First-principles data

With r2SCAN, we obtain for Au₅Sc [No. 189] a cell volume per atom of 18 Å3/atom. Calculations on As₂₆Ga₂₇N [No. 216] with r2SCAN yield an average QTAIM atomic volume of Ga of 16.4 Å3, an average QTAIM atomic volume of As of 28.5 Å3 and an average QTAIM atomic volume of N of 16.8 Å3. Calculations on CsKO₃Po [No. 164] with r2SCAN yield a VB1–VB2 splitting of 0.00 eV. With r2SCAN, we obtain for AuLa₂Sr [No. 99] a Fermi-level DOS projected onto Sr 4d orbitals (per eV per Sr atom) of 0.65, a Fermi-level DOS projected onto La 5d orbitals (per eV per La atom) of 0.96, a Fermi-level DOS projected onto La 4f orbitals (per eV per La atom) of 0.089 and a Fermi-level DOS projected onto Au 5d orbitals (per eV per Au atom) of 0.062. Calculations on CdRhTb₄ [No. 216] with r2SCAN yield an ε′(633 nm) of 2.1 and an imaginary part of the dielectric function at 633 nm of 19. Calculations on Ge₃La₈PTe₄ [No. 166] with r²SCAN+rVV10 yield a K0 of 61 GPa. Calculations on Ag₂Cl₆CuLi [No. 1] with HSE06 yield a magnitude of the largest Cu magnetic moment within atomic spheres of 0.66 Bohr magnetons, a magnitude of the largest Ag magnetic moment within atomic spheres of 0.37 Bohr magnetons and a magnitude of the largest Cl magnetic moment within atomic spheres of 0.14 Bohr magnetons. With r2SCAN, we obtain for Cu₂Eu [No. 74] a ΔEf of -0.1 eV per atom. Calculations on Eu2CuGe4O12 [P-1] with r²SCAN+U yield a n(Eu 5d) per atom summed over filled states of 1.1, a mean energy of the filled europium 5d states measured from the valence band edge of -2.96 eV, a n(Eu 4f) per atom summed over filled states of 6.2, a mean energy of the filled europium 4f states measured from the valence band edge of -0.95 eV, a n(Cu 3d) per atom summed over filled states of 9.2 and a mean energy of the filled copper 3d states measured from the valence band edge of -3.24 eV. Calculations on Y2RhZn3 [Cm] with r2SCAN yield a mean net atomic charge of Y from Bader analysis of 1.63 e, a mean net atomic charge of Rh from Bader analysis of -1.53 e and a mean net atomic charge of Zn from Bader analysis of -0.57 e. With r2SCAN, we obtain for YRh4ZnGa2 [P4/mmm] a cell volume per atom of 15 Å3/atom. Calculations on OTeU [No. 129] with r2SCAN yield an absorption cross section per unit volume of a small sphere in water from 400 to 700 nm of 11 μm²/μm³ and an absorption cross section per unit volume of a small sphere in water from 700 to 1350 nm of 4.2 μm²/μm³. With r²SCAN+rVV10, we obtain for At₃CsV [No. 194] a dNN(V–At) of 2.94 Å and a dNN(Cs–At) of 4.15 Å. Calculations on BaF₆MoRb [No. 163] with r²SCAN+U shifted to the HSE06 gap yield an ordinary refractive index at 589 nm of 1.54 and a nc(589 nm) of 1.51. Calculations on WMoSeS3 [P3m1] with r²SCAN+rVV10 yield a shear modulus μ of 40.5 GPa, an E of 98.2 GPa, a lateral contraction ratio ν of 0.21, a calculated density of 6.73 g/cm³, an incompressibility K of 40.6 GPa and an elastic anisotropy index Aᵁ of 5.4. With r2SCAN, we obtain for NiRuGaAl [Pmmm] an imaginary part of the dielectric constant due to interband transitions at 3 eV of 11 and an imaginary part of the dielectric constant due to interband transitions at 5 eV of 6.0. With r2SCAN, we obtain for Fe₃In₁₆La₄ [No. 123] a cell volume per atom of 25 Å3/atom. With r2SCAN, we obtain for CaScZn₂ [No. 123] an average QTAIM atomic volume of Ca of 13.8 Å3, an average QTAIM atomic volume of Sc of 13.8 Å3 and an average QTAIM atomic volume of Zn of 28.0 Å3. With r2SCAN, we obtain for GaZnZr₄ [No. 124] an elastic constant C11 of 160 GPa, an elastic constant C12 of 71.4 GPa, an elastic constant C13 of 97.9 GPa, an elastic constant C33 of 112 GPa, an elastic constant C44 of 46.3 GPa and an elastic constant C66 of 55.0 GPa. With r2SCAN, we obtain for SrRhCuAs2 [I-4m2] a Cu-site Vzz of 1.43 ×10²¹ V/m², an electric field gradient asymmetry η at the copper nucleus of 0.00, a Cu NQCC (absolute value) of 7.60 MHz, a highest zero-field quadrupole resonance frequency of the Cu nuclei of 3.80 MHz, an As-site Vzz of 9.39 ×10²¹ V/m² and an electric field gradient asymmetry η at the arsenic nucleus of 0.33. With r²SCAN+rVV10, we obtain for C14H18Cl3NO2S [P21] a n(N 2p) per atom summed over filled states of 3.8, a mean energy of the filled nitrogen 2p states measured from the valence band edge of -2.58 eV, a n(S 3p) per atom summed over filled states of 3.1, a mean energy of the filled sulfur 3p states measured from the valence band edge of -4.33 eV, a n(Cl 3p) per atom summed over filled states of 5.0 and a mean energy of the filled chlorine 3p states measured from the valence band edge of -3.14 eV. With r2SCAN, we obtain for Br₃Na₉O₂ [No. 164] a cell volume per atom of 22 Å3/atom. With r²SCAN + spin-orbit coupling, we obtain for BrCl₃PtRb₂ [No. 38] a band gap Eg including spin-orbit coupling (r2SCAN) of 1.84 eV. Calculations on InZn₃Zr₂ [No. 69] with r2SCAN yield a K0 of 108 GPa. Calculations on Ta5Mo [C2/m] with r2SCAN yield an average QTAIM atomic volume of Ta of 17.5 Å3 and an average QTAIM atomic volume of Mo of 18.2 Å3. With r2SCAN, we obtain for Al₃Au₈Zn₂ [No. 65] an imaginary part of the dielectric constant due to interband transitions at 3 eV of 5.6 and an imaginary part of the dielectric constant due to interband transitions at 5 eV of 3.9. With r2SCAN, we obtain for NNb₂TaV [No. 123] an imaginary part of the dielectric constant due to interband transitions at 0.5 eV of 50, an imaginary part of the dielectric constant due to interband transitions at 0.75 eV of 52, an imaginary part of the dielectric constant due to interband transitions at 1 eV of 49, an imaginary part of the dielectric constant due to interband transitions at 1.25 eV of 39, an imaginary part of the dielectric constant due to interband transitions at 1.5 eV of 29 and an imaginary part of the dielectric constant due to interband transitions at 2 eV of 27. With r²SCAN + spin-orbit coupling, we obtain for Br₂ORb₄ [No. 139] a valence-band spin splitting Δv of 0.00 meV, a valence-band spin-splitting strength αv of 0.00 eV Å, a SOC-induced conduction-band spin splitting of 0.00 meV and a spin-splitting coefficient αCB of 0.00 eV Å. With r2SCAN, we obtain for CuInPuS₃ [No. 63] an effective hole mass parallel to b of 0.86 mₑ, an a-axis hole mass mh,a of 1.7 mₑ and a c-axis hole effective mass of 2.0 mₑ. With r²SCAN+U+rVV10, we obtain for Co₂NiO₆ [No. 12] an average spin moment per Co atom including induced moments of 1 Bohr magnetons. With r2SCAN, we obtain for AlTi₃Zn [No. 63] an elastic constant C11 of 150 GPa, an elastic constant C12 of 83.3 GPa, an elastic constant C13 of 106 GPa, an elastic constant C22 of 164 GPa, an elastic constant C23 of 83.2 GPa and an elastic constant C33 of 151 GPa. Calculations on La₂Te₅ [No. 63] with r²SCAN+rVV10 yield a Te 5p-band center vs. EF (occupied states) of -2.68 eV.